Simulation summary

- InGaSe2, sheet, +4% biaxial strain in its plane: PBE+D3(BJ) (remark: doubtful) VBM depth below vacuum 5.80 eV
- MoSeTe, 2D sheet, +2.4% uniaxial strain in its plane, at right angles to a shortest lattice vector: HSE06@PBE VBM depth below vacuum 5.13 eV
- YTeI, sheet: PBEsol (remark: doubtful) VBM depth below vacuum 6.18 eV
- GeSnS₂Se₂, 2D sheet: BLYP VBM depth below vacuum 5.88 eV